crystal	system	theory	remark	electron affinity [eV]
SrH2S2	sheet	HSE12s	-	1.13
SnAt2	sheet, two layers, parallel, At over At	HSE	-	3.73
CdBr2	sheet	r2SCAN+D3(BJ)	-	3.63
In2SeS	sheet	HSE06@PBE	doubtful	4.05
GaAlSeS	2D slab, two layers, parallel, Se over S	PBEsol+D3(BJ)	doubtful	3.65
VSe2H	sheet, two layers, turned 180°, Se over H	LDA	-	4.60
CrSCl	2D slab, two layers, turned 180°, Cl over Cl	rVV10	doubtful	5.44
NiO2	2D slab	HISS	-	6.82
SnHgSe2	2D slab	LDA	doubtful	4.41
GeP	2D slab, two layers, parallel, P over a deeper P	HISS	-	4.25
Sb2S2Te	sheet, two layers, parallel, S over S	rev-vdW-DF2	-	5.05
Ca2In2S5	sheet, two layers, parallel, S over S	r2SCAN+D3(BJ)	-	4.62